According to RPBE, substitutional O on the Si site (O_Si) in osmium monosilicide (Pm3̄m, #221) (remark: not checked against measurements; only metastable, as the same atoms are lower as a pair) has a formation energy relative to the most stable O site in the extreme Os-rich limit, where a native defect has zero formation energy of 0.07 eV.

According to DFT-PBEsol, substitutional O (O_Pt) in the off-centre configuration in platinum dialuminide (Fm3̄m, #225) (remark: not checked against measurements; a lower pair with a displaced host atom isn't counted) has a formation energy relative to the most stable O site in the extreme Pt-rich limit, where a native defect has zero formation energy of 0.35 eV.